Task: estimate the r2SCAN with half a core hole result for an O atom (neighbours Ga at 2.02 Å (which has 5 O), In at 2.12 Å (5 O), In at 2.18 Å (6 O), Zn at 2.20 Å (5 O)) in amorphous InGaZnO4 cooled from the melt at 3 K/ps (defect-free, melt-quenched sample 3, broadened by 1 eV, energy scale aligned to the experimental peak of ZnO) (remark: not checked against measurements; a learned potential made the glass).
Answer: O K-edge σ_abs at peak 1 of 4 1.01 Mb, O K-edge XANES peak height (absolute cross section, 2nd of 4 peaks) 0.89 Mb, O K-edge XANES peak cross-section (peak 3 of 4) 0.87 Mb and oxygen K-edge X-ray absorption cross section at peak 4 of 4 1.13 Mb